Computed values

Compound, Case, Theory, Remark, Result
Se on Sn's site in free-standing monolayer SnSe (puckered), -, rev-vdW-DF2, "a shallow level, mostly set by the cell's size; depends on the cell's size; the same atoms are lower as another defect; one charge is never the lowest in HSE06 (negative U); an unsure charge correction; such values missed their lab check", (2-/-) CTL above the VBM 0.51 eV; (2-/-) CTL below the CBM 0.50 eV; vacuum-referenced (-1/-2) charge transition level -4.02 eV
aqueous-phase scission of the silicon–carbon bond in Si(NH2)3-CH2SiH3 (a molecular model for SiCN) by HF, "3 additional explicit H₂O, etchant at 1 mol L⁻¹, associative reaction path", r2SCAN-D4/SMD//B3LYP-D4, "this method missed its lab check; the change with temperature is unreliable; probably overstates the barrier, as another protonated group would leave first", log10 of the pseudo-first-order Eyring rate constant per bond in s⁻¹ at 80 °C and 1 mol/L etchant -5.1
substitutional Ti at the Mo site 1.1 Å below the Si-terminated (112) surface of tetragonal MoSi2, -, rev-vdW-DF2, this method missed its lab check on pure metals, "substitution energy E_sub (Ti on the Mo site, elemental solid reference states) -0.07 eV; segregation energy E_seg with respect to the same type of site at a depth of 5.0 Å (negative if this site is favoured) -0.43 eV"
Ge DB backed by three O atoms near the Ge(001)/GeO2 interface, "3.7 Å into the amorphous GeO2 from interface 2, total charge 0, reaction: Ge• + HCl → Ge-Cl + H", HISS, "one path at one site in one model; the released atom ends up bonded, not free; an end point may not be fully relaxed; not checked against measurements", E(separated products) − E(separated reactants) 0.95 eV